Simulation summary

compound	symmetry	system	theory	PL band width W(300 K) for hole capture by the -1 state [eV]
MgF2	Pbcn	interstitial H	r2SCAN with HSE06 band edges	1.07